crystal, system, theory, remark, result
underdense amorphous InGaZnO4 of density 5.53 g/cm³, "O atom (bonded to 2 In and 1 Ga; 2.93 Å from the defect) at an O vacancy holding one H (charge -1; as H on metal; the missing O was bonded to 2 In and 1 Zn; nearest metals Zn at 1.7 Å, In at 1.7 Å, In at 2.3 Å, Zn at 3.2 Å and In at 3.3 Å)", HSE06 on r²SCAN geometries, "such values missed their lab check; a learned potential made the glass; metals trap two of the electrons, and in HSE06 such forms are almost never as stable as charge +1", ¹⁷O quadrupolar coupling constant C_Q 4.39 MHz
methyl-functionalized amorphous SiO2 (model of SiOCH) with 2.8 Si-CH3/nm² and 1.4 OH/nm², "reaction OH* + PhCOOH → C7H5O2* + H2O (PhCOOH = benzoic acid), 1.45 nm² supercell, gas pressure 10 Pa", transition-state theory on rev-vdW-DF2//r²SCAN+rVV10, this method missed its lab check on sticking probabilities; one patch of a glass that a learned potential made; the slab may have a lower form, Arrhenius activation energy of the reaction from the adsorbed state at 250 °C 1.03 eV; log10(k/s⁻¹) from the adsorbed state at 250 °C 2.5; log10 of the reverse rate constant in s⁻¹ at 250 °C 4.2; log10 γ (γ = reaction probability per collision) at 250 °C -8.7
amorphous In-Ga-Zn-O (In:Ga:Zn = 1:1:4), "Zn atom (bonded to 4 O; 3.88 Å from the defect) at interstitial H (charge -1; as a hydroxyl; nearest metals In at 2.4 Å, Zn at 2.5 Å, In at 2.6 Å, Zn at 2.6 Å and Ga at 3.5 Å)", LAK on r²SCAN geometries, "such values missed their lab check; a learned potential made the glass; it may ionize in a larger cell; metals trap two of the electrons, and in HSE06 such forms are almost never as stable as charge +1", QCC C_Q for Zn-67 17.2 MHz
amorphous In-Ga-Zn-O (In:Ga:Zn = 2:1:1), "Ga atom (bonded to 4 O; 3.54 Å from the defect) at an O vacancy (charge +2; the missing O was bonded to 2 In and 2 Zn; nearest metals Zn at 1.8 Å, Zn at 2.1 Å, In at 2.3 Å, In at 2.7 Å and Ga at 3.3 Å)", HSE06 on r²SCAN geometries, such values missed their lab check; a learned potential made the glass; includes a lasting rearrangement of the glass, ⁷¹Ga quadrupole coupling constant (C_Q) 10.4 MHz